Computed values

* tetragonal Sr2NiPd3Ga4 intermetallic (P-4m2): DFT (r2SCAN) plasma energy 4.87 eV, rms Fermi velocity ⟨v_F²⟩^(1/2) 5.94 ×10⁵ m/s, ρλ 12.8 ×10⁻¹⁶ Ω m², minimum unscreened plasma frequency 3.58 eV, maximum plasma frequency 5.41 eV, ρ × λ (best axis) 10.2 ×10⁻¹⁶ Ω m²